When YSc2Mg5 [I4/mmm] is calculated with DFT-r2SCAN, the absorption of a small sphere in water (400 to 700 nm) is 21 μm²/μm³ and the absorption of a small sphere in water (700 to 1350 nm) is 6.4 μm²/μm³.
We ran r²SCAN+U on CrZrO4 [P2/c, monoclinic] and found that its electrons per atom (filled shells, Cr 3d) is 3.9, its band centre from the valence band top (filled shells, Cr 3d) is -3.59 eV, its electrons per atom (filled shells, Zr 4d) is 1.7, its band centre from the valence band top (filled shells, Zr 4d) is -4.42 eV, its electrons per atom (filled shells, O 2p) is 4.9 and its band centre from the valence band top (filled shells, O 2p) is -3.64 eV.
When AcHfIrO6 [P312, trigonal] is calculated with DFT-r2SCAN, the field gradient Vzz (O) is 9.04 ×10²¹ V/m², the field gradient's asymmetry (O) is 0.27, the quadrupole coupling size (O) is 5.60 MHz and the highest NQR line (O) is 1.66 MHz.
We ran r²SCAN+rVV10 on PbN2I2 [C2/m] and found that its mean Bader charge (Pb) is 1.00 e, its mean Bader charge (N) is -0.01 e and its mean Bader charge (I) is -0.48 e.